Relaxed structures from a DFT study of randomly placed Zr atoms on Al sites in NiAl (Pm-3m); 2.8 per 100 lattice sites, or 6% of the Al sites

They can include metastable forms, forms that only their symmetry keeps from distorting, and reference structures, such as a clean host or a free molecule. Many lattices were held, and may come from another functional. Learned potentials proposed many of the starting structures, and made any amorphous part.

A periodic cell (100 Al, 106 Ni and 6 Zr atoms), relaxed in PBEsol with the lattice free:
212
Lattice="0.0012 -11.5518 5.7622 2.8867 -5.7669 -11.5057 14.4323 2.884 2.876" pbc="T T T"
Al 4.305 -7.204 -10.122
Ni 2.816 -8.697 -8.687
Ni 5.78 -8.722 -8.706
Ni 8.634 -5.78 -8.708
Ni 11.629 -5.821 -8.677
Ni 2.847 -5.713 -8.692
Ni 5.794 -5.687 -8.701
Al 7.235 -10.128 -7.268
Al 7.259 -7.225 -7.252
Al 4.285 -12.998 -7.219
Al 4.28 -10.173 -7.238
Zr 4.338 -7.21 -7.225
Al 10.128 -7.25 -7.232
Al 13.005 -7.232 -7.211
Al 4.305 -4.252 -7.203
Al 7.188 -4.297 -7.202
Zr 10.139 -4.306 -7.209
Al 13.049 -4.327 -7.202
Al 15.86 -4.309 -7.193
Ni 5.732 -14.403 -5.759
Ni 2.84 -11.563 -5.759
Ni 5.714 -11.596 -5.812
Ni 8.725 -11.58 -5.815
Ni 11.582 -11.534 -5.771
Ni 5.741 -8.792 -5.823
Ni 2.822 -8.712 -5.758
Ni 8.731 -8.697 -5.817
Ni 11.592 -8.673 -5.782
Ni 14.425 -8.669 -5.775
Ni 8.667 -5.769 -5.76
Ni 14.439 -5.801 -5.769
Ni 2.876 -5.749 -5.75
Ni 5.758 -5.642 -5.752
Ni 14.428 -2.87 -5.759
Ni 2.878 -2.829 -5.758
Ni 2.867 -14.409 -5.743
Ni 11.612 -5.823 -5.745
Ni 5.769 -2.843 -5.734
Ni 8.642 -2.825 -5.717
Ni 11.624 -2.847 -5.707
Al 4.314 -15.837 -4.313
Al 7.236 -15.823 -4.339
Al 4.304 -12.967 -4.312
Al 7.183 -13.012 -4.322
Al 10.129 -12.968 -4.314
Al 13.032 -12.934 -4.316
Zr 7.234 -10.178 -4.291
Al 4.267 -10.117 -4.307
Al 10.174 -10.101 -4.316
Al 13.001 -10.096 -4.318
Al 15.857 -10.106 -4.323
Al 4.26 -7.232 -4.269
Zr 7.173 -7.197 -4.303
Al 10.151 -7.234 -4.321
Al 13.007 -7.249 -4.309
Al 15.855 -7.238 -4.325
Al 12.994 -4.362 -4.33
Zr 1.408 -4.31 -4.269
Al 4.346 -4.311 -4.28
Al 7.228 -4.268 -4.277
Al 10.121 -4.345 -4.274
Al 15.833 -4.328 -4.322
Al 10.147 -1.465 -4.312
Al 13.025 -1.425 -4.293
Al 15.868 -1.424 -4.346
Ni 2.866 -14.391 -2.883
Ni 5.757 -14.392 -2.875
Ni 8.638 -14.355 -2.885
Ni 11.627 -14.36 -2.908
Ni 14.437 -14.399 -2.871
Ni 17.295 -14.391 -2.865
Ni 11.579 -11.535 -2.859
Ni 14.435 -11.52 -2.863
Ni 14.435 -8.671 -2.872
Ni 11.582 -5.797 -2.866
Ni 14.424 -5.801 -2.88
Ni 8.695 -2.885 -2.855
Ni 11.574 -2.899 -2.876
Ni 14.385 -2.926 -2.897
Ni 2.862 -11.556 -2.845
Ni 5.714 -11.589 -2.802
Ni 8.722 -11.587 -2.804
Ni 2.853 -8.698 -2.819
Ni 5.688 -8.701 -2.769
Ni 8.74 -8.666 -2.796
Ni 11.584 -8.669 -2.844
Ni 2.878 -5.799 -2.775
Ni 8.708 -5.767 -2.815
Ni 5.712 -5.746 -2.79
Ni 5.751 -2.875 -2.823
Ni 2.9 -2.833 -2.787
Al 4.301 -12.99 -1.41
Al 7.212 -12.971 -1.406
Al 10.158 -12.957 -1.401
Al 13.013 -12.97 -1.421
Al 15.852 -12.953 -1.435
Al 1.425 -10.119 -1.412
Al 4.296 -10.136 -1.383
Al 7.223 -10.112 -1.358
Al 10.137 -10.121 -1.406
Al 13 -10.1 -1.429
Al 15.862 -10.089 -1.427
Al 1.426 -7.239 -1.413
Al 4.308 -7.232 -1.388
Al 7.214 -7.237 -1.376
Al 10.141 -7.209 -1.421
Al 13.011 -7.225 -1.432
Al 15.858 -7.233 -1.416
Al 13.004 -4.35 -1.438
Al 15.87 -4.382 -1.424
Al 1.411 -4.325 -1.365
Al 4.302 -4.319 -1.396
Al 7.228 -4.334 -1.434
Al 10.14 -4.331 -1.43
Al 7.237 -1.486 -1.426
Al 10.141 -1.455 -1.435
Al 1.418 -1.419 -1.413
Al 4.32 -1.42 -1.398
Al 12.946 -1.439 -1.423
Ni 5.743 -11.576 0.039
Ni 8.695 -11.568 0.04
Ni 2.86 -11.542 0.034
Ni 11.586 -11.539 0.033
Ni 14.424 -11.514 0.01
Ni 2.864 -8.679 0.031
Ni 5.739 -8.674 0.041
Ni 8.712 -8.661 0.02
Ni 11.568 -8.658 -0.002
Ni 14.424 -8.661 0.014
Ni 2.861 -5.792 0.027
Ni 5.769 -5.769 0.009
Ni 8.682 -5.775 0
Ni 11.581 -5.785 -0.003
Ni 14.426 -5.798 0.025
Ni 2.874 -2.883 0.011
Ni 5.775 -2.897 0.01
Ni 8.688 -2.911 0.001
Ni 11.57 -2.923 0.005
Ni 2.868 0.033 0.01
Ni 5.735 -0.045 0.029
Ni 8.736 -0.048 0.023
Ni 11.558 0.009 0.023
Ni 14.388 -2.952 0.06
Ni 14.363 0.062 0.069
Al 7.225 -10.113 1.408
Al 10.129 -10.106 1.447
Al 12.986 -10.076 1.445
Al 1.411 -7.233 1.44
Al 4.31 -7.213 1.428
Al 7.235 -7.235 1.422
Al 10.141 -7.207 1.42
Al 12.993 -7.223 1.448
Al 4.332 -4.357 1.416
Al 10.128 -4.352 1.421
Al 1.407 -4.345 1.428
Al 7.24 -4.345 1.413
Al 4.294 -1.465 1.44
Al 10.155 -1.486 1.42
Al 12.991 -1.461 1.44
Al 7.239 -1.444 1.421
Al 10.115 1.455 1.437
Al 4.292 -13.005 1.464
Al 7.211 -12.98 1.49
Al 1.416 -12.938 1.481
Al 1.424 -10.111 1.467
Al 4.311 -10.114 1.469
Al 15.859 -10.094 1.46
Al 12.979 -4.371 1.461
Al 12.964 1.479 1.468
Ni 5.736 -8.623 2.835
Ni 8.731 -8.634 2.833
Ni 2.867 -5.804 2.835
Ni 5.801 -5.788 2.82
Ni 8.689 -5.775 2.833
Ni 5.805 -2.912 2.808
Ni 8.693 -2.907 2.831
Ni 5.713 -11.596 2.872
Ni 8.74 -11.595 2.856
Ni 2.873 -11.538 2.912
Ni 11.572 -11.539 2.872
Ni 14.391 -11.493 2.865
Ni 11.564 -8.651 2.874
Ni 2.859 -8.648 2.865
Ni 14.416 -8.647 2.892
Ni 11.547 -5.789 2.874
Ni 14.427 -5.797 2.891
Ni 11.549 -2.913 2.864
Ni 14.405 -2.923 2.887
Ni 11.559 -0.013 2.862
Ni 14.383 0.005 2.883
Al 1.428 -10.09 4.323
Al 4.287 -10.081 4.327
Zr 7.231 -10.116 4.306
Al 10.164 -10.104 4.324
Al 12.984 -10.089 4.336
Al 4.319 -7.21 4.288
Al 7.264 -7.189 4.27
Al 10.125 -7.216 4.304
Al 12.983 -7.222 4.326
Al 12.972 -4.358 4.307
Al 7.253 -4.347 4.27
Al 10.113 -4.347 4.294
Al 12.962 -1.473 4.286
Ni 5.76 -8.578 5.747
Ni 11.551 -5.773 5.744
Ni 14.375 -2.919 5.72
Ni 8.724 -8.603 5.779
Ni 11.553 -8.649 5.781
Ni 14.407 -8.64 5.793
Ni 14.409 -5.784 5.756
Al 7.238 -10.088 7.183
Al 12.983 -7.195 7.204

A periodic cell (100 Al, 106 Ni and 6 Zr atoms), relaxed in PBEsol with the lattice free:
212
Lattice="-2.883 5.755 -11.5102 2.8878 -11.5032 -5.753 -14.4671 -2.8869 0.0083" pbc="T T T"
Al -7.236 -7.198 -15.877
Al -4.357 -4.287 -15.855
Al -12.968 -7.193 -15.834
Al -10.135 -7.202 -15.829
Al -4.333 -7.218 -15.83
Al -7.236 -4.309 -15.831
Zr -1.425 -4.308 -15.834
Ni -8.715 -8.676 -14.453
Ni -11.579 -8.658 -14.403
Ni -2.923 -5.777 -14.395
Ni 0.071 -5.794 -14.372
Ni -14.398 -5.699 -14.368
Ni -11.558 -5.734 -14.406
Ni -8.718 -5.734 -14.44
Ni -5.756 -5.72 -14.447
Ni -14.434 -2.868 -14.382
Ni -11.552 -2.871 -14.4
Ni -8.692 -2.852 -14.417
Ni -5.789 -2.838 -14.418
Ni -2.912 -2.809 -14.375
Al -12.98 -7.178 -12.978
Al -10.153 -7.201 -12.955
Al -4.308 -7.234 -12.987
Al -1.441 -7.209 -13.009
Al -12.981 -4.296 -12.95
Al -10.118 -4.32 -12.972
Al -7.251 -4.252 -12.993
Al -4.34 -4.273 -13.004
Al -15.893 -1.464 -12.957
Al -10.119 -1.444 -12.962
Al -7.239 -1.432 -12.967
Al -4.351 -1.408 -12.964
Al -1.42 -1.424 -12.976
Al -4.326 1.426 -12.95
Al -12.993 -10.098 -12.927
Al -10.131 -10.034 -12.936
Zr -7.22 -7.208 -12.944
Al -1.407 -4.29 -12.938
Al -13.004 -1.453 -12.949
Al -7.224 1.413 -12.947
Ni -2.898 -5.677 -11.589
Ni 0.071 -5.705 -11.563
Ni -2.879 -2.829 -11.564
Ni -5.827 -8.795 -11.475
Ni -2.869 -8.735 -11.546
Ni 0.05 -8.678 -11.54
Ni -11.582 -8.611 -11.492
Ni -11.576 -5.753 -11.513
Ni -14.419 -5.739 -11.531
Ni -8.714 -5.71 -11.493
Ni -5.774 -5.595 -11.547
Ni -14.458 -2.9 -11.528
Ni -11.551 -2.894 -11.532
Ni -8.703 -2.877 -11.531
Ni -5.776 -2.85 -11.547
Ni -14.465 -0.03 -11.527
Ni -11.564 -0.017 -11.536
Ni -8.693 -0.013 -11.537
Ni -5.77 -0.016 -11.535
Ni -2.868 -0.011 -11.536
Ni -5.779 2.84 -11.522
Ni -2.862 2.833 -11.53
Ni -14.457 2.851 -11.523
Ni -11.596 2.863 -11.531
Ni -8.664 2.851 -11.522
Ni -8.716 -8.679 -11.443
Al -13.014 -7.177 -10.064
Al -10.124 -7.186 -10.065
Zr -4.415 -7.193 -10.075
Zr -1.401 -7.178 -10.074
Al -13.015 -4.323 -10.078
Al -10.142 -4.332 -10.093
Al -7.237 -4.297 -10.084
Al -1.434 -4.252 -10.091
Al -4.294 -4.249 -10.09
Al -15.892 -1.473 -10.083
Al -13.018 -1.465 -10.122
Al -10.133 -1.451 -10.088
Al -1.44 -1.46 -10.105
Al -7.231 -1.447 -10.129
Al -4.322 -1.438 -10.092
Al -15.916 1.418 -10.096
Al -13.038 1.409 -10.105
Al -10.136 1.442 -10.127
Al -7.208 1.396 -10.112
Al -4.299 1.424 -10.105
Al -4.318 4.25 -10.08
Al -10.162 -10.064 -10.016
Al -7.267 -10.06 -9.986
Al -4.324 -10.143 -10.019
Al -12.982 -10.043 -10.023
Al -7.293 -7.176 -10.013
Ni -14.489 -2.942 -8.676
Ni -11.549 -2.929 -8.678
Ni -8.719 -2.914 -8.68
Ni -5.754 -2.889 -8.67
Ni -14.498 0.017 -8.679
Ni -11.567 0.016 -8.716
Ni -8.708 0.014 -8.712
Ni -5.729 0.013 -8.685
Ni -2.87 -0.026 -8.665
Ni -8.662 2.804 -8.716
Ni -5.763 2.815 -8.673
Ni -11.579 -11.496 -8.584
Ni -8.702 -11.51 -8.575
Ni -5.827 -11.514 -8.571
Ni -11.57 -8.58 -8.598
Ni -8.709 -8.613 -8.579
Ni 0.036 -8.647 -8.558
Ni -14.455 -5.753 -8.625
Ni -11.567 -5.751 -8.628
Ni -8.709 -5.72 -8.615
Ni -5.82 -5.673 -8.583
Ni -2.904 -5.66 -8.563
Ni 0.048 -5.67 -8.58
Ni -2.874 -2.848 -8.622
Ni -2.852 2.837 -8.648
Ni -5.834 -8.676 -8.547
Ni -2.899 -8.686 -8.543
Al -10.138 -12.958 -7.171
Al -4.359 -10.09 -7.152
Al -1.431 -10.077 -7.157
Al 1.468 -10.088 -7.21
Al -13.016 -10.034 -7.17
Al -10.124 -10.038 -7.183
Al -13.001 -7.154 -7.151
Al -10.123 -7.16 -7.174
Al -7.24 -7.16 -7.178
Al -1.474 -7.144 -7.153
Al -13.019 -4.361 -7.169
Al -10.138 -4.302 -7.168
Al -7.265 -4.328 -7.153
Al -4.356 -4.272 -7.163
Al -1.432 -4.274 -7.175
Zr -13.023 -1.448 -7.179
Al -10.138 -1.449 -7.18
Zr -7.232 -1.439 -7.179
Al -4.29 -1.438 -7.183
Al -1.433 -1.441 -7.184
Al -10.16 1.351 -7.208
Al -7.248 1.44 -7.213
Al -4.296 1.4 -7.212
Al -1.455 1.391 -7.203
Al -7.266 -10.066 -7.148
Al -4.357 -7.165 -7.139
Ni -0.032 -11.572 -5.782
Ni -8.685 -11.503 -5.756
Ni -5.813 -11.508 -5.753
Ni -2.895 -11.521 -5.76
Ni -11.531 -11.45 -5.785
Ni -0.022 -8.563 -5.783
Ni -11.554 -8.599 -5.747
Ni -8.684 -8.602 -5.747
Ni -5.802 -8.62 -5.741
Ni -2.914 -8.62 -5.74
Ni -11.559 -5.756 -5.714
Ni -8.699 -5.744 -5.724
Ni -5.793 -5.722 -5.72
Ni -2.903 -5.703 -5.728
Ni -0.003 -5.707 -5.748
Ni -14.502 -2.939 -5.674
Ni -11.557 -2.933 -5.673
Ni -8.725 -2.903 -5.662
Ni -5.755 -2.902 -5.675
Ni -2.884 -2.878 -5.727
Ni -0.011 -2.874 -5.72
Ni -14.497 0.013 -5.682
Ni -8.736 0.002 -5.665
Ni -5.718 0.005 -5.709
Ni -2.866 -0.028 -5.717
Ni -11.58 0.028 -5.648
Al -10.118 -10.051 -4.321
Al -7.25 -10.052 -4.332
Al -13.015 -7.194 -4.301
Al -10.122 -7.191 -4.298
Al -7.238 -7.172 -4.32
Al -4.35 -7.175 -4.316
Al -1.454 -7.165 -4.328
Al 1.455 -7.124 -4.324
Al -13.02 -4.34 -4.283
Al -10.13 -4.347 -4.254
Al -7.246 -4.309 -4.282
Al -4.331 -4.318 -4.278
Al -1.443 -4.311 -4.298
Al -4.333 -1.452 -4.284
Al -1.46 -1.464 -4.274
Al -10.15 -1.45 -4.269
Al -4.302 1.394 -4.267
Al -1.441 1.43 -4.278
Al -13.036 -1.457 -4.234
Al -7.234 -1.445 -4.235
Ni -11.572 -5.781 -2.861
Ni -8.678 -5.771 -2.859
Ni -5.801 -5.745 -2.872
Ni -2.898 -5.745 -2.885
Ni -0.006 -5.739 -2.882
Ni -2.886 -2.895 -2.851
Ni 0.003 -2.893 -2.866
Ni -14.467 -2.93 -2.843
Ni -11.574 -2.9 -2.835
Ni -8.7 -2.881 -2.832
Ni -5.781 -2.897 -2.843
Ni -5.763 -0.029 -2.815
Ni -2.886 -0.041 -2.833
Al -13.005 -4.36 -1.443
Al -10.133 -4.346 -1.432
Al -7.244 -4.318 -1.44
Al -10.143 -1.451 -1.415
Al -7.242 -1.454 -1.421
Al -4.35 -1.482 -1.431
Al -1.438 -1.475 -1.42
Ni -14.423 -2.949 -0.036

A periodic cell (100 Al, 106 Ni and 6 Zr atoms), relaxed in PBEsol with the lattice free:
212
Lattice="-0.0017 -5.7586 11.5459 -8.6509 8.6388 5.7747 -11.533 -8.6387 -2.8852" pbc="T T T"
Al -12.989 -7.194 -1.409
Al -10.12 -7.213 -1.407
Ni -11.547 -8.634 0.022
Ni -11.573 -5.77 0.046
Ni -8.679 -5.787 0.044
Ni -14.436 -5.745 0.022
Ni -8.682 -2.848 0.049
Ni -5.691 -2.844 0.049
Ni -0.032 -0.012 0.039
Al -10.09 -7.2 1.435
Al -15.901 -4.295 1.443
Al -13.009 -4.316 1.449
Al -10.089 -4.311 1.441
Al -4.29 -4.327 1.436
Al -7.194 -1.438 1.442
Al -13.008 -7.195 1.457
Al -7.179 -4.324 1.456
Al -12.989 -1.438 1.453
Al -10.098 -1.43 1.467
Al -4.294 -1.423 1.471
Al -1.44 -1.44 1.478
Al -4.334 1.455 1.477
Ni -11.505 -8.6 2.836
Ni -8.634 -8.648 2.838
Ni -8.636 -5.759 2.849
Ni -11.522 -5.735 2.844
Ni -5.733 -5.78 2.854
Ni -14.481 -5.73 2.859
Ni -17.343 -2.875 2.902
Ni -14.434 -2.882 2.895
Ni -11.554 -2.894 2.862
Ni -8.621 -2.883 2.857
Ni -5.74 -2.872 2.87
Ni -2.883 -2.896 2.874
Ni -14.368 -0.052 2.938
Ni -17.368 -0.04 2.95
Ni -11.525 -0.016 2.89
Ni -8.634 0 2.876
Ni -5.768 0.001 2.882
Ni -2.898 0.017 2.891
Ni -8.661 2.892 2.883
Ni -5.794 2.905 2.885
Zr -13.01 -10.062 4.335
Al -10.07 -10.097 4.26
Al -10.072 -7.177 4.281
Al -7.192 -7.209 4.268
Al -13.008 -7.149 4.266
Al -15.904 -4.295 4.303
Al -13.008 -4.336 4.296
Al -10.075 -4.297 4.27
Al -7.172 -4.339 4.268
Al -4.314 -4.331 4.276
Al -12.958 -1.47 4.341
Al -10.073 -1.45 4.277
Al -15.875 -1.44 4.333
Al -7.195 -1.449 4.309
Al -4.329 -1.443 4.319
Al -1.461 -1.439 4.294
Al -12.953 1.444 4.324
Al -10.073 1.436 4.324
Al -7.205 1.467 4.301
Al -4.363 1.472 4.304
Al -10.075 4.326 4.345
Al -7.229 4.339 4.328
Al -18.777 -1.457 4.363
Al -15.858 1.402 4.382
Al -12.869 4.328 4.373
Ni -8.68 -8.656 5.703
Ni -11.417 -8.612 5.714
Ni -14.497 -5.706 5.723
Ni -11.508 -5.717 5.682
Ni -8.636 -5.721 5.683
Ni -5.727 -5.726 5.712
Ni -14.444 -2.89 5.744
Ni -11.546 -2.931 5.701
Ni -8.595 -2.929 5.697
Ni -5.762 -2.916 5.718
Ni -2.927 -2.93 5.72
Ni -11.546 0.014 5.725
Ni -8.59 0.024 5.716
Ni -5.78 0.02 5.721
Ni -2.968 0.044 5.721
Ni -11.525 -11.558 5.786
Ni -14.592 -8.638 5.77
Ni -17.309 -2.882 5.784
Ni -17.322 -0.032 5.797
Ni -14.398 -0.027 5.774
Ni -14.346 2.84 5.815
Ni -11.496 2.859 5.789
Ni -8.638 2.886 5.764
Ni -5.802 2.898 5.765
Ni -11.489 5.783 5.809
Ni -8.659 5.771 5.784
Al -10.131 -10.074 7.209
Al -15.933 -7.177 7.243
Zr -12.998 -7.204 7.187
Al -10.091 -7.151 7.209
Zr -7.187 -7.202 7.229
Al -4.249 -7.171 7.194
Al -10.077 -4.373 7.207
Al -1.457 -4.36 7.212
Al -15.868 -4.32 7.218
Al -12.979 -4.287 7.199
Al -7.195 -4.285 7.22
Al -4.322 -4.326 7.206
Al -18.758 -1.454 7.211
Al -15.846 -1.453 7.208
Al -12.994 -1.468 7.205
Zr -10.072 -1.461 7.211
Al -7.156 -1.46 7.205
Al -4.409 -1.466 7.19
Al -15.839 1.426 7.198
Al -12.941 1.406 7.218
Al -7.208 1.436 7.208
Al -10.057 1.463 7.212
Al -4.373 1.45 7.197
Al -10.075 4.313 7.22
Al -7.227 4.324 7.214
Al -13.001 -10.118 7.266
Ni -17.299 -2.89 8.631
Ni -14.407 -0.014 8.638
Ni -5.787 2.902 8.645
Ni -11.564 -11.534 8.704
Ni -8.811 -11.519 8.688
Ni -14.474 -8.668 8.714
Ni -11.533 -8.659 8.72
Ni -8.791 -8.638 8.694
Ni -5.593 -8.619 8.679
Ni -17.33 -5.746 8.674
Ni -14.46 -5.724 8.693
Ni -11.526 -5.72 8.727
Ni -8.666 -5.72 8.74
Ni -5.693 -5.719 8.71
Ni -2.876 -5.749 8.693
Ni -14.421 -2.883 8.665
Ni -11.552 -2.936 8.709
Ni -8.604 -2.927 8.727
Ni -5.756 -2.91 8.709
Ni -2.943 -2.929 8.702
Ni -11.537 0.034 8.688
Ni -8.585 0.025 8.695
Ni -5.794 0.002 8.675
Ni -11.517 2.87 8.652
Ni -8.63 2.884 8.663
Ni -8.652 5.743 8.667
Al -12.997 -10.075 10.133
Zr -7.186 -10.078 10.08
Al -15.881 -7.192 10.119
Al -12.982 -7.214 10.141
Al -10.108 -7.188 10.139
Al -4.287 -7.182 10.14
Al -18.767 -4.327 10.096
Al -15.885 -4.3 10.095
Al -12.99 -4.338 10.127
Al -1.452 -4.316 10.125
Al -15.858 -1.449 10.089
Al -12.934 -1.442 10.063
Al -10.064 -1.438 10.143
Al -7.203 -1.444 10.119
Al -4.35 -1.447 10.133
Al -12.968 1.449 10.092
Al -10.067 1.438 10.094
Al -7.195 1.453 10.119
Al -10.089 4.313 10.086
Al -7.204 4.308 10.092
Al -10.166 -10.091 10.178
Al -7.188 -7.163 10.161
Al -10.084 -4.3 10.152
Al -7.181 -4.341 10.152
Al -4.315 -4.319 10.17
Ni -17.356 -5.786 11.521
Ni -14.404 -5.789 11.534
Ni -17.37 -2.868 11.513
Ni -11.519 -2.874 11.546
Ni -14.349 -2.847 11.514
Ni -14.358 -0.023 11.476
Ni -11.507 0.013 11.523
Ni -11.517 2.882 11.501
Ni -8.652 2.875 11.532
Ni -8.641 5.718 11.5
Ni -14.439 -8.639 11.565
Ni -11.56 -8.629 11.6
Ni -11.52 -5.762 11.567
Ni -8.658 -5.746 11.587
Ni -5.736 -5.744 11.601
Ni -2.868 -5.749 11.588
Ni -8.633 -2.883 11.572
Ni -5.779 -2.873 11.58
Ni -2.901 -2.89 11.599
Ni -8.64 0.012 11.557
Ni -5.789 -0.008 11.583
Al -15.886 -7.231 13.005
Al -18.811 -4.356 13.007
Zr -15.863 -4.307 13.028
Al -12.914 -4.334 12.986
Al -10.086 -4.315 13.004
Al -7.208 -4.315 13.005
Al -15.857 -1.432 12.95
Al -12.921 -1.415 12.973
Al -10.08 -1.424 12.987
Al -7.23 -1.43 13.005
Al -4.351 -1.442 13.025
Al -7.239 1.441 12.987
Al -10.093 1.453 12.979
Ni -14.244 -2.857 14.426
Ni -11.481 -2.868 14.43
Ni -11.485 0.025 14.441
Ni -8.67 0.02 14.438
Ni -5.802 0.01 14.426
Ni -8.679 2.866 14.438
Al -7.231 1.442 15.887
Al -10.09 1.453 15.895
